Computed values

alpha-quartz SiO2 (P3221), Hf on Si's site next to interstitial H, net spin 1 μB at charge 0 and 0 μB at charge -1, in a metastable form at charge -1 / DD-r2SCAN (remark: one charge is never the lowest (negative U); one vibration describes it poorly; such barriers missed their lab check, and real ones can be far lower) / electron capture barrier Eb (classical, CCD, initial charge state q = 0): 1.02 eV / Marcus barrier for electron capture in charge state 0: 0.60 eV / Eb (Marcus), hole capture, q = -1: 1.86 eV
fcc Ir(111) under a graphene monolayer, 102 Å² surface cell / DFT-r2SCAN (remark: not checked against measurements) / k∥-conserving fraction of electron reflection: 0.99 / interband reflection probability of electrons: 0.38
reaction Co(Me-amd)* + H* → Co* + HMe-amd* on Co/Si-terminated CoSi(100), HMe-amd: N,N'-dimethylacetamidine, Me-amd: N,N'-dimethylacetamidinate / harmonic transition-state theory on r2SCAN+rVV10//rev-vdW-DF2 (remark: the same calculation in rev-vdW-DF2 missed its lab check on barriers; the energy of spin polarization is rev-vdW-DF2's; the saddle is only one stage's, and another may be higher; DFT didn't follow the whole path; the slab's lower magnetic state isn't used) / 200 °C forward rate constant per site at unit coverages, log10(k/s⁻¹): -4.2 / 300 °C forward rate constant per site at unit coverages, log10(k/s⁻¹): -1.2 / 400 °C forward rate constant per site at unit coverages, log10(k/s⁻¹): 1.0 / log10(k_rev/s⁻¹) at 300 °C, per site at unit coverages: 8.1
CH3OH(ads) → CH3O(ads) + H(ads) on Si-terminated IrSi(011) (axes b < a < c) / rev-vdW-DF2 (remark: not checked against measurements) / reaction energy for separately adsorbed reactants and products: -0.77 eV
the aqueous reaction H2O + Si(OH)(GeH3)2(SiH3) → Si(OH)2(GeH3)2 + SiH4, undissociated molecules at 1 mol/L in pure water, no explicit solvent / ωB97M-V/SMD//B3LYP-D4 (remark: checked against only a few measurements) / change in Gibbs energy on reaction at 25 °C: -102.3 kJ mol⁻¹ / reaction energy (electronic, no ZPE or thermal corrections): -85.3 kJ mol⁻¹
hexagonal SiC (silicon carbide) (P63mc, No. 186), As_C at a single Shockley stacking fault (1SSF) of type (3,1) on (0001), 4H polytype, Zhdanov numbers counted towards the Si face, charge +1 / r2SCAN (VASP) (remark: not checked against measurements; uncertain by about 0.005 eV from the potential step across the fault) / energy change on moving the guest from a bulk cubic site on its lower-energy side of the polar fault to the site nearest the fault plane (negative if bound): 0.108 eV / energy change on moving the guest from a bulk cubic site on its lower-energy side of the polar fault to the lowest-energy site near the fault (negative if bound): 0.007 eV
zinc-blende ZnS(110), with one H2S for each top Zn, a third of them split into SH and H, reaction S-H* + HfCl4 → S-HfCl3* + HCl (first ligand exchange), 1.22 nm² cell / ωB97M-V//r2SCAN+rVV10 (remark: not checked against measurements) / reactant adsorption energy (negative if bound): -1.18 eV / reaction energy after desorption of the gaseous product, relative to the separated reactants: -0.23 eV / energy of reaction from isolated reactants to isolated products, at the best site identified: -0.70 eV / product-complex energy relative to the separated reactants (products adsorbed, not yet desorbed): -0.50 eV / desorption energy of the volatile product: 0.27 eV
GaF + Br⁻ channel of DEA to gaseous GaFBr / PBE0-D3(BJ)//ωB97X-D3(BJ) (remark: not checked against measurements) / thermodynamic threshold (T = 0 K): -1.81 eV
inward diffusion of O at the Al/Ni-terminated NiAl(110) surface, the most weakly bound atom of an adsorbed layer of 10.0 O atoms/nm² (7 per cell), with the others left on the surface, from its most stable site up to 2.15 Å deep to that 2.15 to 4.3 Å deep / RPBE on rescaled rev-vdW-DF2 geometries (remark: not checked against measurements) / overall electronic energy barrier (w/o ZPVE): 1.37 eV
orthorhombic BaPd intermetallic (Cmcm, No. 63), r2SCAN structure, axes a < c < b / DFT-HSE06 (remark: this method found a gap on its coarse mesh, which may be false) / G/A (ballistic) across (111): 0.0806 ×10¹⁵ S/m²
fcc copper, substitutional nickel (Ni_{Cu}) / RPBE (remark: the same calculation in PBEsol missed its lab check) / trace of the relaxation volume tensor: -1.6 Å^3 / dE_f/dε for biaxial strain in the (111) plane, tension positive: 16 meV/% / formation energy change per unit tensile strain under [100] uniaxial stress: 2 meV/%
the reaction TiI2* → TiI* + I* on Si-terminated TiSi(210) (axes b < c < a) / RPBE//rev-vdW-DF2 (remark: this method puts whole depositions too far uphill) / reaction energy for separately adsorbed reactants and products: 0.99 eV
TiI3/Al3Ti(110) (Al-terminated) / optB88-vdW//rev-vdW-DF2 (remark: the same calculation in rev-vdW-DF2 missed its lab check) / Ead (negative = bound): -2.97 eV / formation energy, ΔE_form, using solid Ti, HI gas and H2 gas as references: -5.60 eV
intact Zn–O bond near the amorphous HfO2/amorphous InGa3Zn2O8 interface, 0.3 Å into the amorphous HfO2 from interface 1, total charge 0, reaction: Zn-O + H2O → Zn-OH + H-O / RPBE + transition-state theory with a kT/h prefactor (remark: one path at one site in one model; not checked against measurements) / log10(kf/s⁻¹) with zero-point energy correction at 125 °C: -0.2 / log10(kf/s⁻¹) with zero-point energy correction at 400 °C: 5.4 / log10 of the ZPE-corrected reverse rate constant in s⁻¹ at 125 °C: 2.0 / log10 of the ZPE-corrected reverse rate constant in s⁻¹ at 400 °C: 6.7
rutile magnesium fluoride (P42/mnm, No. 136), indium atom occupying a magnesium lattice site (In_{Mg}) / DFT-r2SCAN / nearest-neighbour In–F distance, charge state +1: 2.06 Å / off-center displacement of In (charge state +1): 0.00 Å / nearest-neighbour In–F distance, charge state -1: 2.34 Å / off-center displacement of In (charge state -1): 0.37 Å
In2O3 (amorphous), reaction In-O + H2O → In-OH + H-O of one molecule with one In-O bond, at one 2.23 Å bond picked as typical, with the attacked In bonded to 6 O, and the leaving O to 4 In at angles of 101°, 103° and 114° to the bond, at the transition state / r2SCAN+rVV10 (remark: a learned potential made the glass; other bonds change too) / net atomic charge on the attacked In (Bader): 1.96 e / Bader charge on the leaving O atom: -1.32 e / AIM charge on the oxygen atom from the reactant molecule: -1.33 e / Bader charge of the transferred hydrogen: 0.65 e
HfO2:Ca (Pca2₁, 3.12% cation-site substitution, 1.56% of O sites vacant for charge balance), (111) film at +1% biaxial strain, one quasi-random Hf31CaO63 cell, uniform polarization reversal through the tetragonal structure / r2SCAN+rVV10 (remark: this method missed its lab check; the tetragonal structure is no minimum here, so the path may pass by others; real films switch at far lower fields) / Ec,int from the path's maximum slope, forward direction: 14.5 MV/cm / homogeneous-switching coercive field from the path's steepest slope, backward: 12.1 MV/cm
Ga vacancy containing extra H near the interface of amorphous SiO2 on amorphous InGaZnO4, 2.6 Å into the amorphous InGaZnO4 from interface 1 / DFT-HSE06 (remark: one site in one model) / total spin moment in charge state +2: 0.00 μB / d(H–O), shortest bond of the H atom, q = +2: 0.970 Å / IAO charge on the hydrogen atom (q = +2): 0.39 e
rock salt GaN with Ge on 18.8% of the cation sites and compensating vacancies on 6.25% of the cation sites, stress-free, one quasi-random Ga36Ge9N48 cell / r2SCAN+rVV10 (remark: not checked against measurements) / lattice constant a: 4.201 Å
gas-phase dissociative electron attachment e⁻ + Si(O)Me2 → Si(O)Me + CH3⁻ / ωB97M-V//ωB97X-D3(BJ) (remark: not checked against measurements) / thermodynamic threshold (T = 0 K): 3.62 eV
HCl + Si(OH)(NHSiH3)3 reaction yielding SiH3(NH2) + SiCl(OH)(NHSiH3)2 in water, undissociated molecules at 1 mol/L in pure water, no explicit solvent / DLPNO-CCSD(T)/CBS//B3LYP-D4 plus ωB97M-V/SMD solvation (remark: checked against only a few measurements) / change in Gibbs energy on reaction at 25 °C: -31.3 kJ mol⁻¹
(0001) surface of β-Si3N4 bearing 6.0 NH2 and 6.0 NH per square nanometer, band of the symmetric C-H stretch of CH3 bonded to N (4 modes per cell) at the reacting site after the step N-H* + Hf(NMe2)4 → N-Hf(NMe2)3* + HNMe2, 1.5 nm² cell / DFT-PBEsol (remark: not checked against measurements; the product may have lower forms) / infrared intensity per cell for polarization perpendicular to the surface: 64 km/mol
substrate-free HfO2 film 6 cation layers thick, cut parallel to the (001) plane of the tetragonal P42/nmc crystal, indexed on a 3.6 × 3.6 × 5.2 Å cell, with 1 HCl taken up on each face per 25 Å² cell / one-shot HSE06 on r2SCAN+rVV10 orbitals and geometries (remark: not checked against measurements; the film left that phase as it relaxed, and what it became depends on the search) / surface excess energy per unit area relative to the parent crystal and gaseous HCl at 0 K, averaged over both sides: 0.098 J/m² / formation energy relative to monoclinic P21/c bulk and gas-phase HCl at 0 K: 181.5 meV per cation / ΔE_ads per HCl vs. the bare slab (exothermic if negative): -1.959 eV
triclinic ordered Hf0.5Zr0.5O2 (P-1, No. 2), boron atom occupying a hafnium lattice site (B_{Hf}), an ordered alloy / DD-RSH-CAM (remark: this method missed its lab check on levels) / ZPL position for electron capture by a center of charge 0: 4.75 eV / Franck–Condon shift for electron capture at charge 0: 1.53 eV / ⟨ħω⟩ (e⁻ capture, initial q = 0): 60 meV / Huang–Rhys factor (lower bound) for electron capture in the 0 charge state: 25.4 / classical barrier for nonradiative electron capture in the 0 charge state: 1.70 eV / Eem (radiative e⁻ capture, initial charge 0): 3.23 eV